When hexagonal NbSe2(0001) on an orthorhombic LiC(112) substrate is calculated with r2SCAN+rVV10 (remark: this method failed a lab check: work of separation), the ideal work of separation is 0.273 J m⁻².
We ran r2SCAN+rVV10 on cubic CaO(100) on a chalcopyrite CuAlTe2(110) substrate and found that its ideal work of separation is 0.545 J m⁻², its shortest interfacial contact distance is 1.74 Å and its dipole potential step across the interface is -1.68 eV.